DFT results

Within r²SCAN+rVV10, the (100) surface of Ba5P5I3 (C2/m) (ending in P over Ba and, on the other side, ending in I over P) is found to have a mean surface energy of 0.34 J/m² and a mean tensile surface stress averaged over directions of 0.5 N/m.
Within r²SCAN+rVV10, a (1 1 0) slab of Ba1 Cu2 S3 Se1 Sn1 (No. 1) (top layer S, then S and Cu and, on the other side, top layer SeS, then Cu) is found to have a mean surface energy of 0.40 J/m² and a mean tensile surface stress averaged over directions of 0.5 N/m.
Within r²SCAN, a (1 0 0) slab of intermetallic MgZrPt2 (No. 225) (top layer MgZr, then 2 Pt and, on the other side, top layer 2 Pt, then MgZr) is found to have a mean surface energy of 2.05 J/m² and a mean tensile surface stress averaged over directions of 1.5 N/m.
Within r²SCAN, a (11-21) slab of intermetallic LaRhIn (No. 189) (top layer a half-occupied layer of RhIn, then 2 Rh and, on the other side, top layer a half-occupied layer of RhIn, then La) is found to have a mean surface energy of 1.04 J/m² and a mean tensile surface stress averaged over directions of 0.9 N/m.